First-principles data

With LC-ωPBE-D3(BJ)/SMD//B3LYP-D4, we obtain for the aqueous cleavage of the Al-N bond of AlCl2(H2O)-NH2 (a cluster model of AlN) by HCl (3 further explicit waters, etchant at 1 mol/L, its parts already together, a path on which the metal first binds the new group) (remark: this method missed its lab check; the change with temperature is unreliable; the metal has fewer neighbors than in many solids, so may react far more easily than its film; the metal may hold too few waters; ωB97M-V's barriers on metals are below measured ones) a base-10 logarithm of the per-bond Eyring rate in s⁻¹ at 80 °C and a pre-associated etchant concentration of 1 mol L⁻¹ of 0.3.

With PBE0-D3(BJ)/SMD//B3LYP-D4, we obtain for the reaction of H$_3$O⁺(aq) with the low-k SiOCH model cluster Si(OH)$_3$-CH$_3$ that hydrolyzes the Si–C bond (1 further explicit water, etchant at 1 mol/L, dissociative path) (remark: this method missed its lab check; the change with temperature is unreliable; with so few waters the barrier may be far off) a base-10 logarithm of the per-bond Eyring rate in s⁻¹ at 80 °C and an etchant concentration of 1 mol L⁻¹ of -10.9 and a base-10 logarithm of the per-bond Eyring rate in s⁻¹ at 160 °C and an etchant concentration of 1 mol L⁻¹ of -7.9.

With ωB97M-V/C-PCM//B3LYP-D4, we obtain for neutral aqueous hydrolysis of the Si–O linkage in a Si(OH)$_3$-OSi(NH$_2$)$_3$ cluster representing silicon oxynitride (pure water, 3 explicit water molecules added, via the associative pathway) (remark: this method missed its lab check; the change with temperature is unreliable) a log10 of the per-bond transition state theory rate in s⁻¹ at 80 °C in pure H2O of -1.2 and a log10 of the per-bond transition state theory rate in s⁻¹ at 160 °C in pure H2O of -0.5.

Calculations on aqueous Si-Br bond hydrolysis in the halogen-etched Si model cluster Si(SiH$_3$)$_3$-Br (no additional explicit H2O molecules, 1 mol/L etchant, direct route without an adduct) with r2SCAN-D4/SMD//B3LYP-D4 (remark: this method missed its lab check; the change with temperature is unreliable; rough, as its top isn't a saddle) yield a log10 of the per-bond transition state theory rate in s⁻¹ at 80 °C in pure H2O of -4.2 and a log10 of the per-bond transition state theory rate in s⁻¹ at 160 °C in pure H2O of -1.8.

With DLPNO-CCSD(T)/CBS//B3LYP-D4 plus ωB97M-V/SMD solvation, we obtain for Si-C bond cleavage of the SiF$_3$-CH$_2$NH$_2$ cluster by the OH⁻ anion in aqueous solution (pristine or plasma-exposed low-k film model) (plus 3 explicit H2O, etchant conc. 1 M, proceeding associatively) (remark: this method missed its lab check; the change with temperature is unreliable) a base-10 logarithm of the per-bond Eyring rate in s⁻¹ at 80 °C and an etchant concentration of 1 mol L⁻¹ of -4.2.

With PBE0-D3(BJ)/SMD//B3LYP-D4, we obtain for the aqueous cleavage of the Zn-O bond of Zn(OH)(H$_2$O)$_2$-OIn(OH)$_2$(H$_2$O) (a cluster model of an oxide of In, Ga, Zn or Sn, such as IGZO or ITO) by oxalic acid (1 M etchant, 3 more waters treated explicitly, bond from the metal to the incoming group forms first) (remark: this method missed its lab check; the change with temperature is unreliable; the metal has fewer neighbors than in many solids, so may react far more easily than its film; the metal may hold too few waters; ωB97M-V's barriers on metals are below measured ones; forms with a further bridge, which can be much lower, were left out) a base-10 logarithm of the per-bond Eyring rate in s⁻¹ at 80 °C and an etchant concentration of 1 mol L⁻¹ of 8.1.

Calculations on the H$_3$PO$_4$-assisted Si-N hydrolysis step in aqueous etching of SiCN (modeled by the Si(OH)$_3$-NHSi(CH$_3$)$_3$ cluster) (plus 3 explicit H2O, etchant conc. 1 M, proceeding associatively) with ωB97M-V/C-PCM//B3LYP-D4 (remark: this method missed its lab check; the change with temperature is unreliable; ωB97M-V's Si-N barriers are far below those from measured etch rates) yield a base-10 logarithm of the per-bond Eyring rate in s⁻¹ at 80 °C and an etchant concentration of 1 mol L⁻¹ of 6.3 and a base-10 logarithm of the per-bond Eyring rate in s⁻¹ at 160 °C and an etchant concentration of 1 mol L⁻¹ of 5.4.

Calculations on the silicon nitride wet-etch step in which water, aided by H$_3$PO$_4$, cleaves the Si–N bond of SiF$_2$-NH in the ring cluster model SiF$_2$NH(SiH$_2$NH) in aqueous solution (plus 3 explicit H2O, etchant conc. 1 M, proceeding associatively) with ωB97M-V/C-PCM//B3LYP-D4 (remark: this method missed its lab check; the change with temperature is unreliable; another path, with a much lower barrier, may be taken instead; ωB97M-V's Si-N barriers are far below those from measured etch rates) yield a base-10 logarithm of the per-bond Eyring rate in s⁻¹ at 80 °C and an etchant concentration of 1 mol L⁻¹ of 3.6 and a base-10 logarithm of the per-bond Eyring rate in s⁻¹ at 160 °C and an etchant concentration of 1 mol L⁻¹ of 3.1.

With r2SCAN-D4/SMD//B3LYP-D4, we obtain for the aqueous Si(OH)$_2$F-OSiH$_3$ + H$_3$PO$_4$ reaction (Si–O cleavage, SiO$_2$ cluster model) (plus 6 explicit H2O, etchant conc. 1 M, proceeding associatively) (remark: this method missed its lab check; the change with temperature is unreliable) a base-10 logarithm of the per-bond Eyring rate in s⁻¹ at 80 °C and an etchant concentration of 1 mol L⁻¹ of 2.8 and a base-10 logarithm of the per-bond Eyring rate in s⁻¹ at 160 °C and an etchant concentration of 1 mol L⁻¹ of 2.6.

With r2SCAN-D4/SMD//B3LYP-D4, we obtain for the Ge–Si bond oxidation reaction between GeH$_2$(OH)-SiH$_3$ (cluster representation of SiGe) and the aqueous H$_2$O$_2$/NH$_3$ system (+3 explicit H2O, [preassociated etchant] = 1 M, stepwise oxidation) (remark: this method missed its lab check; the change with temperature is unreliable; ωB97M-V's barriers for Ge and SiGe are far above those from measured etch rates) a base-10 logarithm of the per-bond Eyring rate in s⁻¹ at 80 °C and a pre-associated etchant concentration of 1 mol L⁻¹ of 4.6.

With ωB97M-V/C-PCM//B3LYP-D4, we obtain for the aqueous cleavage of the Si-O bond of Si(CH3)(OH)2-OSiH3 (a cluster model of a low-k organosilicate) by F⁻ (no further explicit waters, etchant at 1 mol/L, associative path) (remark: this method missed its lab check; the change with temperature is unreliable; with so few waters the barrier may be far off) a base-10 logarithm of the per-bond Eyring rate in s⁻¹ at 80 °C and an etchant concentration of 1 mol L⁻¹ of 7.3.

Calculations on the aqueous cleavage of the Ge-H bond of GeH2(SiH3)-H (a cluster model of SiGe) by water (helped by NH3) (3 further explicit waters, etchant at 1 mol/L, direct path with no adduct) with LC-ωPBE-D3(BJ)/SMD//B3LYP-D4 (remark: this method missed its lab check; the change with temperature is unreliable; ωB97M-V's barriers for Ge and SiGe are far above those from measured etch rates) yield a base-10 logarithm of the per-bond Eyring rate in s⁻¹ at 80 °C and an etchant concentration of 1 mol L⁻¹ of -9.9.

Calculations on the aqueous cleavage of the Si-N bond of Si(NH2)F2-N(SiH3)2 (a cluster model of silicon nitride) by water (helped by H3PO4) (3 further explicit waters, etchant at 1 mol/L, associative path) with ωB97M-V/C-PCM//B3LYP-D4 (remark: this method missed its lab check; the change with temperature is unreliable; probably overstates the barrier, as another protonated group would leave first; another of the molecules may react from a side branch more easily; ωB97M-V's Si-N barriers are far below those from measured etch rates) yield a base-10 logarithm of the per-bond Eyring rate in s⁻¹ at 80 °C and an etchant concentration of 1 mol L⁻¹ of 4.5 and a base-10 logarithm of the per-bond Eyring rate in s⁻¹ at 160 °C and an etchant concentration of 1 mol L⁻¹ of 5.1.

Calculations on the aqueous cleavage of the Si-O bond of SiH(GeH3)2-OH (a cluster model of SiGe) by OH⁻ (3 further explicit waters, etchant at 1 mol/L, associative path) with ωB97M-V/C-PCM//B3LYP-D4 (remark: this method missed its lab check; the change with temperature is unreliable) yield a base-10 logarithm of the per-bond Eyring rate in s⁻¹ at 80 °C and an etchant concentration of 1 mol L⁻¹ of 4.9.

Calculations on the aqueous cleavage of the Ta-O bond of TaO(OH)2-OTaO(OH)2 (a cluster model of Ta2O5) by HF (3 further explicit waters, etchant at 1 mol/L, a path on which the metal first binds the new group) with ωB97M-V/C-PCM//B3LYP-D4 (remark: this method missed its lab check; the change with temperature is unreliable; the metal has fewer neighbors than in many solids, so may react far more easily than its film; the metal may hold too few waters; ωB97M-V's barriers on metals are below measured ones; forms with a further bridge, which can be much lower, were left out) yield a base-10 logarithm of the per-bond Eyring rate in s⁻¹ at 80 °C and an etchant concentration of 1 mol L⁻¹ of 1.1.

With PBE0-D3(BJ)/SMD//B3LYP-D4, we obtain for the aqueous cleavage of the Sc-N bond of Sc(OH)2(H2O)-NHSc(OH)2(H2O) (a cluster model of ScN) by H3PO4 (3 further explicit waters, etchant at 1 mol/L, a path on which the metal first binds the new group) (remark: this method missed its lab check; the change with temperature is unreliable; the metal has fewer neighbors than in many solids, so may react far more easily than its film; the metal may hold too few waters; ωB97M-V's barriers on metals are below measured ones; forms with a further bridge, which can be much lower, were left out) a base-10 logarithm of the per-bond Eyring rate in s⁻¹ at 80 °C and an etchant concentration of 1 mol L⁻¹ of 3.5 and a base-10 logarithm of the per-bond Eyring rate in s⁻¹ at 160 °C and an etchant concentration of 1 mol L⁻¹ of 5.2.

With ωB97M-V/C-PCM//B3LYP-D4, we obtain for the aqueous cleavage of the In-As bond of In(OH)2(H2O)-AsH2 (a cluster model of InAs) by OH⁻ (no further explicit waters, etchant at 1 mol/L, hydrolysis) (remark: this method missed its lab check; the change with temperature is unreliable; the metal has fewer neighbors than in many solids, so may react far more easily than its film; the metal may hold too few waters; with so few waters the barrier may be far off; ωB97M-V's barriers on metals are below measured ones) a base-10 logarithm of the per-bond Eyring rate in s⁻¹ at 80 °C and an etchant concentration of 1 mol L⁻¹ of -2.6.

Calculations on Ge–H bond oxidation in GeH(GeH$_3$)$_2$-H (germanium cluster model) by aqueous Br$_2$ (oxidation by a one-step mechanism, 1 mol dm⁻³ etchant, 3 explicit water molecules added) with ωB97M-V/C-PCM//B3LYP-D4 (remark: this method missed its lab check; the change with temperature is unreliable; rough, as its top isn't a saddle; ωB97M-V's barriers for Ge and SiGe are far above those from measured etch rates) yield a base-10 logarithm of the per-bond Eyring rate in s⁻¹ at 80 °C and an etchant concentration of 1 mol L⁻¹ of 5.3.

With PBE0-D3(BJ)/SMD//B3LYP-D4, we obtain for the aqueous hydrolysis by water of the Zr-O bond in the zirconium silicate cluster model Zr(OSiH$_3$)$_2$(OH)-OSiH$_3$ (3 extra explicit H2O, pure water, hydrolysis reaction) (remark: this method missed its lab check; the change with temperature is unreliable; the metal has fewer neighbors than in many solids, so may react far more easily than its film; the metal may hold too few waters; ωB97M-V's barriers on metals are below measured ones; forms with a further bridge, which can be much lower, were left out) a log10 of the per-bond transition state theory rate in s⁻¹ at 80 °C in pure H2O of 6.5 and a log10 of the per-bond transition state theory rate in s⁻¹ at 160 °C in pure H2O of 6.3.

With ωB97M-V/C-PCM//B3LYP-D4, we obtain for the aqueous cleavage of the Si-O bond of Si(OH)3-OPO(OH)2 (a cluster model of phosphosilicate glass) by HF with HCl (associative mechanism, 3 additional explicit waters, preformed etchant complex at 1 mol/L) (remark: this method missed its lab check; the change with temperature is unreliable) a base-10 logarithm of the per-bond Eyring rate in s⁻¹ at 80 °C and a pre-associated etchant concentration of 1 mol L⁻¹ of 5.3.

With ωB97M-V/C-PCM//B3LYP-D4, we obtain for the aqueous cleavage of the Sn-O bond of Sn(OH)3-OGa(OH)2(H2O) (a cluster model of an oxide of In, Ga, Zn or Sn, such as IGZO or ITO) by water (3 extra explicit H2O, pure water, hydrolysis reaction) (remark: this method missed its lab check; the change with temperature is unreliable; the metal has fewer neighbors than in many solids, so may react far more easily than its film; the metal may hold too few waters; ωB97M-V's barriers on metals are below measured ones; forms with a further bridge, which can be much lower, were left out) a log10 of the per-bond transition state theory rate in s⁻¹ at 80 °C in pure H2O of 5.1 and a log10 of the per-bond transition state theory rate in s⁻¹ at 160 °C in pure H2O of 6.5.

Calculations on hydrolysis of the Si–N bond in the silicon nitride cluster model Si(NH$_2$)$_3$-NH$_2$ by water in aqueous solution (pure water, 2 explicit water molecules added, via the associative pathway) with r2SCAN-D4/SMD//B3LYP-D4 (remark: this method missed its lab check; the change with temperature is unreliable; ωB97M-V's Si-N barriers are far below those from measured etch rates) yield a log10 of the per-bond transition state theory rate in s⁻¹ at 80 °C in pure H2O of 1.5 and a log10 of the per-bond transition state theory rate in s⁻¹ at 160 °C in pure H2O of 2.1.

Calculations on the Si etch reaction in which OH⁻(aq) accompanied by N(CH$_3$)$_4$⁺(aq) cleaves the Si-Si bond of the model cluster SiH(SiH$_3$)F-SiH$_3$ (associative mechanism, 3 additional explicit waters, preformed etchant complex at 1 mol/L) with r2SCAN-D4/SMD//B3LYP-D4 (remark: this method missed its lab check; the change with temperature is unreliable) yield a base-10 logarithm of the per-bond Eyring rate in s⁻¹ at 80 °C and a pre-associated etchant concentration of 1 mol L⁻¹ of 7.1.

Calculations on acid-mediated hydrolysis of the silicon–fluorine bond by aqueous H$_3$O⁺ on a halogen-etched silicon surface modeled as a Si(SiH$_3$)$_3$–F cluster (6 more waters included explicitly, 1 mol dm⁻³ etchant, proceeds directly with no adduct) with PBE0-D3(BJ)/SMD//B3LYP-D4 (remark: this method missed its lab check; the change with temperature is unreliable; probably too high, as the hydronium must stay beside the bond) yield a base-10 logarithm of the per-bond Eyring rate in s⁻¹ at 80 °C and an etchant concentration of 1 mol L⁻¹ of 2.3 and a base-10 logarithm of the per-bond Eyring rate in s⁻¹ at 160 °C and an etchant concentration of 1 mol L⁻¹ of 2.7.

With LC-ωPBE-D3(BJ)/SMD//B3LYP-D4, we obtain for Si(OH)$_2$F-OH + HF + H$_3$PO$_4$ in water, Si-O bond cleavage (associative mechanism, 3 additional explicit waters, preformed etchant complex at 1 mol/L) (remark: this method missed its lab check; the change with temperature is unreliable) a base-10 logarithm of the per-bond Eyring rate in s⁻¹ at 80 °C and a pre-associated etchant concentration of 1 mol L⁻¹ of 4.3 and a base-10 logarithm of the per-bond Eyring rate in s⁻¹ at 160 °C and a pre-associated etchant concentration of 1 mol L⁻¹ of 3.9.

Calculations on the aqueous oxidation of the Ga-As bond of Ga(OH)2(H2O)-AsH2 (a cluster model of GaAs) by H2O2 (6 further explicit waters, etchant at 1 mol/L, multistep oxidation) with ωB97M-V/C-PCM//B3LYP-D4 (remark: this method missed its lab check; the change with temperature is unreliable; probably too high, as this functional overestimates saddles with a long O-O bond; the metal has fewer neighbors than in many solids, so may react far more easily than its film; the metal may hold too few waters; ωB97M-V's barriers on metals are below measured ones) yield a base-10 logarithm of the per-bond Eyring rate in s⁻¹ at 80 °C and an etchant concentration of 1 mol L⁻¹ of -4.4.

Calculations on the aqueous reaction between HCl and Ge(OH)$_3$-Cl that breaks the Ge–Cl bond (associative mechanism, 3 additional explicit waters, preformed etchant complex at 1 mol/L) with ωB97M-V/C-PCM//B3LYP-D4 (remark: this method missed its lab check; the change with temperature is unreliable) yield a base-10 logarithm of the per-bond Eyring rate in s⁻¹ at 80 °C and a pre-associated etchant concentration of 1 mol L⁻¹ of 8.4.

With PBE0-D3(BJ)/SMD//B3LYP-D4, we obtain for Si-Si oxidation by H$_2$SO$_5$(aq) at SiH$_2$-Si (edge of H-passivated Si10 cage, Si(100) cluster model) (3 additional explicit water molecules, 1 M preassociated etchant, single-step oxidation) (remark: this method missed its lab check; the change with temperature is unreliable) a base-10 logarithm of the per-bond Eyring rate in s⁻¹ at 80 °C and a pre-associated etchant concentration of 1 mol L⁻¹ of -7.3 and a base-10 logarithm of the per-bond Eyring rate in s⁻¹ at 130 °C and a pre-associated etchant concentration of 1 mol L⁻¹ of -6.0.

Calculations on the aqueous SiF$_3$-OSi(OH)$_3$ + H$_3$PO$_4$ reaction (Si–O cleavage, SiO$_2$ cluster model) (plus 6 explicit H2O, etchant conc. 1 M, proceeding associatively) with ωB97M-V/C-PCM//B3LYP-D4 (remark: this method missed its lab check; the change with temperature is unreliable; a lower path may exist) yield a base-10 logarithm of the per-bond Eyring rate in s⁻¹ at 80 °C and an etchant concentration of 1 mol L⁻¹ of 3.0 and a base-10 logarithm of the per-bond Eyring rate in s⁻¹ at 160 °C and an etchant concentration of 1 mol L⁻¹ of 2.6.

With DLPNO-CCSD(T)/CBS//B3LYP-D4 plus ωB97M-V/SMD solvation, we obtain for the nucleophilic cleavage by F⁻ of the Si–N bond in the SiF$_3$-NHSiH$_3$ cluster model of Si3N4 in aqueous media (plus 2 explicit H2O, etchant conc. 1 M, proceeding associatively) (remark: this method missed its lab check; the change with temperature is unreliable; ωB97M-V's Si-N barriers are far below those from measured etch rates) a base-10 logarithm of the per-bond Eyring rate in s⁻¹ at 80 °C and an etchant concentration of 1 mol L⁻¹ of 3.3.

Calculations on the aqueous cleavage of the In-O bond of In(OH)2(H2O)-OSi(OH)3 (a cluster model of a silicate of In) by HCl (3 further explicit waters, etchant at 1 mol/L, its parts already together, a path on which the metal first binds the new group) with r2SCAN-D4/SMD//B3LYP-D4 (remark: this method missed its lab check; the change with temperature is unreliable; the metal has fewer neighbors than in many solids, so may react far more easily than its film; the metal may hold too few waters; ωB97M-V's barriers on metals are below measured ones; forms with a further bridge, which can be much lower, were left out) yield a base-10 logarithm of the per-bond Eyring rate in s⁻¹ at 80 °C and a pre-associated etchant concentration of 1 mol L⁻¹ of 8.9.

Calculations on the aqueous cleavage of the Si-N bond of Si(CH2SiH3)(OH)2-NHSiH3 (a cluster model of SiCN) by HF with HCl (3 further explicit waters, etchant at 1 mol/L, its parts already together, associative path) with LC-ωPBE-D3(BJ)/SMD//B3LYP-D4 (remark: this method missed its lab check; the change with temperature is unreliable; ωB97M-V's Si-N barriers are far below those from measured etch rates) yield a base-10 logarithm of the per-bond Eyring rate in s⁻¹ at 80 °C and a pre-associated etchant concentration of 1 mol L⁻¹ of 7.3.